DFT results

Calculations on R32 Ni3Se2(10-11) on Im-3m Ta(100) with r2SCAN+rVV10 yield a separation work of 3.70 J m⁻², a d_min (film–substrate) of 2.45 Å and a work function of Ni3Se2 minus that of Ta of 0.717 eV.

With r2SCAN+rVV10, we obtain for ScAlO3(001) on top of PbS(110) a separation work of 0.699 J m⁻², a d_min (film–substrate) of 2.48 Å and an interfacial dipole of 0.565 eV.

With r2SCAN+rVV10, we obtain for Ti2AlN(0001) on top of Bi2O2Se(103) (remark: this method failed a lab check: work of separation) a separation work of 3.89 J m⁻².

Calculations on Pnma SrY2O4(001) on Pm-3m TlBr(110) with r2SCAN+rVV10 yield a separation work of 0.673 J m⁻², a d_min (film–substrate) of 2.41 Å and an interfacial dipole of -0.575 eV.

Calculations on La2O2Se(0001) on top of GaAs(111)A, fit 2 with r2SCAN+rVV10 yield a separation work of 1.19 J m⁻², a d_min (film–substrate) of 2.02 Å and an interfacial dipole of -1.56 eV.

Calculations on Sn(100) on top of LaAlO3(10−14) (rhombohedral perovskite type) with r2SCAN+rVV10 (remark: this method failed a lab check: a work of adhesion's change between two substrates) yield an ideal work of separation (W_sep) of 0.780 J m⁻², an effective work of adhesion min(W_sep, 2γ_metal) of 0.778 J m⁻² and a contact angle of 71.9 degrees.

Calculations on NbP(101) on top of CoSi(100) with r2SCAN+rVV10 yield a separation work of 3.15 J m⁻², a d_min (film–substrate) of 2.09 Å and a work function of NbP minus that of CoSi of -0.0950 eV.

With r2SCAN+rVV10, we obtain for CuSbS2(001) on top of CdZnTe2(001) [zincblende (100)] a separation work of 0.441 J m⁻², a d_min (film–substrate) of 2.35 Å and an interfacial dipole of -0.599 eV.